Formula & Symmetry & Functional & Result \\
\hline
Y$_{12}$Ni$_{3}$Zn$_{4}$ intermetallic & R3 & r2SCAN+rVV10 & volume 24.6 Å³/atom \\
zirconium iron silicide Zr$_{2}$Fe$_{12}$Si$_{5}$ & C2 & r2SCAN meta-GGA & density 6.80 g/cm³; energy above competing phases 81 meV/atom; cohesive energy 5.05 eV/atom; states at Fermi level 0.60 per eV per atom \\